Computed values

According to PBE, CN₃Sc₄ in Pm3̄m, cubic has a density of states within about 0.4 eV of the Fermi level of 0.251 states/eV per atom, a shear modulus (Hill average) of 133.1 GPa, a Young's modulus (Hill average) of 322.3 GPa, a highest zone-centre vibration of the computed cell of 523.1 cm⁻¹, an energy of mixing from ScN and ScC in the Fm-3m structure of 21.7 meV/atom and a Poisson's ratio (Hill average) of 0.211. At the r2SCAN level, neutral v_{V} in corundum O₃V₂ in R3̄c, rhombohedral (40-atom cell) shows a density of states within about 0.4 eV of the Fermi level of 0.465 states/eV per atom, a spin polarisation near the Fermi level of 83.07 %, a net spin moment of the cell of 26.98 μB and a largest spin moment on one atom of 1.472 μB. At the r2SCAN level, P_{B} in hexagonal B₂Re in P6₃/mmc, hexagonal (1 in 16) shows a density of states within about 0.4 eV of the Fermi level of 0.162 states/eV per atom. At the r2SCAN level, a neutral O interstitial in Hf2Ge in I4/mcm (24-atom cell) shows a density of states within about 0.4 eV of the Fermi level of 0.371 states/eV per atom. According to r2SCAN, Cu₂SrZn₃ in P6/mmm, hexagonal has a density of states within about 0.4 eV of the Fermi level of 0.460 states/eV per atom and an energy of mixing from SrCu5 and SrZn5 in the P6/mmm structure of -20.70 meV/atom. At the PBEsol level, β-Ti shows a density of states within about 0.4 eV of the Fermi level of 2.274 states/eV per atom. At the LDA level, CSi₃ in R3̄m, rhombohedral shows a density of states within about 0.4 eV of the Fermi level of 0.214 states/eV per atom. According to RPBE, Pb_{Ca} in Ca₂H₄Ni in Cmmm, orthorhombic (1 in 8) has a density of states within about 0.4 eV of the Fermi level of 0.291 states/eV per atom. According to PBE, Al₃Ga₃La₂Pd₂Pt₂ in P3̄m1, trigonal has a density of states within about 0.4 eV of the Fermi level of 0.410 states/eV per atom. According to PBEsol, Sc_{W} in vacancy-ordered double perovskite Cl₆Cs₂W (1 in 4) (remark: doubtful) has a density of states within about 0.4 eV of the Fermi level of 0.565 states/eV per atom. At the vdW-DF-C09 level, neutral Hf_{Zr} in CHfN₂Zr₂ in P3̄m1, trigonal (24-atom cell) shows a density of states within about 0.4 eV of the Fermi level of 0.287 states/eV per atom. At the PBEsol level, CNNbTa in Pmm2, orthorhombic shows a density of states within about 0.4 eV of the Fermi level of 0.502 states/eV per atom. According to PBE, neutral V_{Ni} (site 2 of 8) in GeNi₈Si₃ in Pm, monoclinic (24-atom cell) has a density of states within about 0.4 eV of the Fermi level of 0.425 states/eV per atom. At the r2SCAN level, In_{Ge} in Co₂Ge₂Y in I4/mmm, tetragonal (1 in 10) (remark: doubtful: the average over energy may be far from the value at the Fermi level itself, and can even change the other way) shows a density of states within about 0.4 eV of the Fermi level of 0.573 states/eV per atom. At the PBE level, Ge₂W in I4/mmm, tetragonal shows a density of states within about 0.4 eV of the Fermi level of 0.290 states/eV per atom. According to optB88-vdW, As_{Se} in Se₂Ta in P6₃/mmc, hexagonal (1 in 16) has a density of states within about 0.4 eV of the Fermi level of 0.664 states/eV per atom. At the SCAN level, neutral V_{Sc} in COSc₂ in R3̄m, rhombohedral (28-atom cell) shows a density of states within about 0.4 eV of the Fermi level of 0.310 states/eV per atom. At the LDA level, Zr_{Hf} (site 1 of 2) in Hf₃N₄V in R3̄m, rhombohedral (16.7% Zr) shows a density of states within about 0.4 eV of the Fermi level of 0.456 states/eV per atom. At the PBE level, a neutral O interstitial in Ni in Fm-3m (27-atom cell) shows a density of states within about 0.4 eV of the Fermi level of 1.507 states/eV per atom, a spin polarisation near the Fermi level of -68.59 %, a net spin moment of the cell of 17.7 μB and a largest spin moment on one atom of 0.694 μB. According to PBE, F substituting for O (site 3 of 4) in SrCaIr3O8 in R3m (1 in 16) has a density of states within about 0.4 eV of the Fermi level of 0.443 states/eV per atom. According to PBE, neutral V_{Co} in CoFe₇ in I4/mmm, tetragonal (under -2.4% of biaxial strain in the (001) plane, 32-atom cell) has a density of states within about 0.4 eV of the Fermi level of 0.915 states/eV per atom, a spin polarisation near the Fermi level of 16.47 %, a net spin moment of the cell of 67.28 μB and a largest spin moment on one atom of 2.342 μB. According to GFN1-xTB (tight binding), neutral V_{Se} (site 4 of 4) in a sheet of Mo₃Se₈Ta (36-atom cell) has a density of states within about 0.4 eV of the Fermi level of 0.432 states/eV per atom. At the revTPSS level, HfZr3NbN5 in Imm2 shows a density of states within about 0.4 eV of the Fermi level of 0.363 states/eV per atom. According to PBEsol, Se_{P} (site 5 of 5) in Mo₃P₅TaW in P3m1, trigonal (20% Se) has a density of states within about 0.4 eV of the Fermi level of 0.492 states/eV per atom.